Simulation summary

According to r²SCAN, an O atom (bonded to 4 In; 3.15 Å from the defect) at an O vacancy (charge +2; the missing O was bonded to 4 In and 1 Zn; nearest metals Zn at 2.3 Å, In at 2.4 Å, In at 2.4 Å, In at 2.5 Å and In at 2.8 Å) in In-Zn-O in the amorphous phase (In:Zn at. ratio 2:1) (remark: not checked against measurements; a learned potential made the glass; includes a lasting rearrangement of the glass; without the cell's charged background, about 0.2 eV higher per unit of positive charge; with the core hole its sign may differ) has an initial-state O 1s core-level shift (CLS) from the mean O binding energy in the defect-free film of 0.11 eV and an initial-state ΔBE(O 1s) vs. the same atom without the defect of -0.23 eV.